Simulation summary

crystal; system; theory; remark; Zr 3d5/2 core-level shift with respect to the substrate line [eV]; initial-state Zr 3d5/2 chemical shift referenced to the substrate signal [eV]; final-state term of ΔE_B(Zr 3d5/2) relative to the substrate peak [eV]
hydroxylated (-111) surface of monoclinic ZrO2 with 4.5 bridging OH groups per nm²; "surface Zr atom (bonded to 6 O, and to O of the adsorbate; 1.7 Å below the adsorbate-free surface's top heavy atom) beside reacted acetic acid (split into C2H3O2 (on Zr) and H (on O)), adsorption density 0.75 nm⁻²"; r2SCAN ΔSCF on r2SCAN+rVV10 geometries; "its lab check passed, but had no case like this; other products may be lower; less sure for a transition metal in a compound"; 0.14; 0.07; 0.07